- clean Al(111), surface Al atom (bonded to 9 Al, and to Mo of the adsorbate; 0.3 Å below the adsorbate-free surface's top heavy atom) beside the adsorbed product of the step MoF6 → MoF5* + F*, adsorption density 0.91 nm⁻²: r2SCAN+rVV10 (remark: the product may have lower forms) Al-Al bond length (min) 2.63 Å, longest Al–Al bond 2.96 Å, distance from surface Al to the bonded Mo atom of the adsorbate 2.68 Å